TaNb3Fe4Co4Ga4 (P-43m) by DFT-PBEsol -> mixing enthalpy with respect to F-43m NbFeCoGa and F-43m TaFeCoGa -0.069 meV/atom